DFT-r2SCAN run on amorphous Ga-Zn oxide (Ga:Zn = 1:2), O atom (bonded to 2 Ga and 2 Zn; to 1 Ga and 2 Zn without the defect; 3.17 Å from the defect) at an O vacancy (charge 0; the missing O was bonded to 1 Ga and 3 Zn; nearest metals Ga at 1.4 Å, Zn at 2.0 Å, Zn at 2.4 Å, Zn at 2.5 Å and Ga at 3.4 Å) (remark: not checked against measurements; a learned potential made the glass; includes a lasting rearrangement of the glass; with the core hole its sign may differ) finished: initial-state O 1s core-level shift (CLS) from the mean O binding energy in the defect-free film = -0.45 eV, O 1s binding energy shift in the initial-state approximation, relative to the same atom without the defect = -0.54 eV
DFT-r2SCAN run on amorphous mixed oxide of indium, gallium and zinc in the atomic proportions 3:2:1, O atom (bonded to 2 Ga and 1 Zn; to 1 In, 2 Ga and 1 Zn without the defect; 2.57 Å from the defect) at interstitial H (charge -1; as a hydroxyl; nearest metals Zn at 2.4 Å, Ga at 2.4 Å, Ga at 2.5 Å, Ga at 2.7 Å and In at 2.9 Å) (remark: not checked against measurements; a learned potential made the glass; metals trap two of the electrons, and in HSE06 such forms are almost never as stable as charge +1; includes a lasting rearrangement of the glass; without the cell's charged background, about 0.2 eV higher per unit of positive charge; with the core hole its sign may differ) finished: initial-state O 1s core-level shift (CLS) from the mean O binding energy in the defect-free film = -0.24 eV, O 1s binding energy shift in the initial-state approximation, relative to the same atom without the defect = -0.31 eV
DFT-HSE06 run on Ta_ad on free-standing ML 2H-MoS₂ (remark: the same atoms are lower as another defect; such sites, shapes and spins missed their lab check) finished: total spin moment, charge state +1 = 0.0 μB, shortest Ta–S interatomic distance at charge +1 = 2.30 Å, Ta height above the top atomic layer in charge state +1 = 0.29 Å, QB(Ta) at q = +1 = 1.50 e, total spin moment, charge state 0 = 1 μB, shortest Ta–S interatomic distance at charge 0 = 2.31 Å
DFT-HSE06 run on 4H-silicon carbide, F–Ti complex (Fᵢ–Ti_Si), 4H polytype, quasi-cubic silicon site, 0 charge state, spin-1/2, approximately Cs symmetry (remark: this charge is never the stable one) finished: N↑ − N↓ summed over all C atoms = 0.16 electrons, N↑ − N↓ summed over all F atoms = 0.02 electrons, N↑ − N↓ summed over all Si atoms = 0.16 electrons, N↑ − N↓ summed over all Ti atoms = 0.66 electrons
DFT-r2SCAN run on AlSc (Pm-3m, #221), Ag diffusing by the vacancy mechanism, occupying the Al lattice site, associated with a missing Al atom (remark: not checked against measurements; the whole cell distorts, so it may depend on the cell's size; an upper bound; activation energies built on it missed their lab check) finished: migration energy for three-dimensional diffusion = 2.71 eV, E_saddle,max (solute hops) − E_min (solute–vacancy pair) = 2.33 eV
DFT-r2SCAN run on platinum dialuminide (Fm-3m, #225), Mn diffusing by the vacancy mechanism, occupying the Al lattice site, associated with a missing Al atom (remark: this method missed its lab check) finished: extrinsic diffusion activation energy (fixed vacancy concentration) = 1.03 eV
HSE06 on r²SCAN+rVV10 geometries run on B-Y co-doped wurtzite AlN with 4.17% B and 4.17% Y on the cation sites, zero pressure, single Al₄₄B₂Y₂N₄₈ SQS realization, uniform (no nucleation or domain walls) switching through the layered hexagonal structure finished: calculated Eg (at the transition state) = 4.04 eV
PBEsol + Landauer transport run on the hcp Ru(0001) / 4 atomic planes of hcp Ti(0001) / CsCl-type RuAl(110) junction, listed from the bottom up, matched at 12:10:6 surface cells, strained by up to 3.7%, each crystal's close-packed rows turned from the last one's by 27° then 21° (remark: the same calculation in r2SCAN missed its lab check on sharp joins of pure metals; an idealized interface) finished: RA product = 2.62 fΩ m², mean probability of electron backscattering into the lower Ru for incidence from that side = 81.8 %, average electron reflection probability on incidence from the upper RuAl = 77.8 %, Landauer conductance per unit cross-sectional area = 0.3042 ×10¹⁵ S/m²
r²SCAN on HSE06 geometries run on wurtzite ZnO, Tc replacing Zn, charge +2, spin 1/2, about Cs symmetry, nucleus: Zn with 4 O at 1.97 to 2.02 Å, 3.42 Å from the atom with the most spin (remark: the ground state is unsure) finished: ⁶⁷Zn quadrupolar coupling constant CQ = 6.51 MHz, net spin within the atom's Voronoi cell = 0.005 electrons
DFT-HSE06 run on O_i point defect near the interface of a-La₂O₃ on a-SiO₂, distance to interface 1 = 1.8 Å, in a-La₂O₃, CN(La) = 4 at q = +2, CN(La) = 4 at q = -2 (remark: one site in one model; the defect moves or rebonds away from this site; not converged with the cell's size; its depth differs with its charge; this method missed its lab check) finished: effective electron correlation energy, U_eff, of the defect in charge state +1 = -1.02 eV
rev-vdW-DF2 run on reaction Hf(CH3)2Cp2* → Hf(CH3)Cp2* + CH3* on Si-terminated HfSi(210) (axes b < c < a) (remark: this method puts whole depositions too far uphill) finished: reaction energy with each species adsorbed separately = -0.34 eV
DFT-r2SCAN run on a-In-Ga-O (cation ratio In:Ga = 1:5), O atom (bonded to 1 In and 2 Ga; 2.09 Å from the defect) at interstitial H (charge -1; as a hydroxyl; nearest metals Ga at 2.5 Å, Ga at 2.6 Å, Ga at 2.8 Å, Ga at 3.0 Å and Ga at 3.2 Å) (remark: such values missed their lab check; a learned potential made the glass; metals trap two of the electrons, and in HSE06 such forms are almost never as stable as charge +1; includes a lasting rearrangement of the glass) finished: NQCC C_Q for ¹⁷O = 3.92 MHz, quadrupolar asymmetry parameter ηQ = 0.74
ωB97X-D3(BJ) run on encounter complex in the gas-phase protolytic reaction of SnCl₂ with PH₃ yielding Sn(PH₂)Cl and HCl, multiplicity: singlet finished: tin–chlorine distance for the bond that the reaction cleaves = 2.40 Å, Mayer bond index of the Sn-Cl bond that the reaction cleaves = 0.86, hydrogen–phosphorus distance for the bond that the reaction cleaves = 1.40 Å, Mayer bond index of the H-P bond that the reaction cleaves = 0.96, Sn-P bond distance (bond that forms during the reaction) = 2.74 Å, MBO(Sn–P) for the bond formed during the reaction = 0.47
rev-vdW-DF2 run on cyclo[CCH₂CH₂CHCCHCH₂CH]* + * → cyclo[CCHCH₂CHCCHCH₂CH]* + H* over Pt(111) (remark: not checked against measurements) finished: reaction energy with each species adsorbed separately = -0.07 eV
DFT-HSE06 run on β-silicon nitride (P6₃/m, #176), Hf–Ge complex (HfSi–GeSi), charge -1, spin 1/2, about C1 symmetry, nucleus: Si with 4 N at 1.65 to 1.74 Å, 3.09 Å from the atom with the most spin (remark: this charge is never the stable one) finished: net spin within the atom's Voronoi cell = 0.014 electrons, s contribution to the site's PAW-sphere spin magnetisation = 0.006 electrons, l = 1 component of the spin population in the atom's PAW sphere = 0.008 electrons, Nd↑ − Nd↓ in the atom's PAW sphere = 0.001 electrons
optB88-vdW//rev-vdW-DF2 run on surface step chd* → cyclo[CH₂CHCHCHCHCH]* + H* on the Mo(110) surface carrying 1.8 preadsorbed CH₂CHCHCH₂ per nm², 1.12 nm² cell, chd: 1,3-cyclohexadiene (remark: the same calculation in rev-vdW-DF2 missed its lab check on clean surfaces' barriers; the layer has a lower arrangement that the search missed; any barrier to entering the layer is left out) finished: ETS relative to the gas-phase reactant = -2.06 eV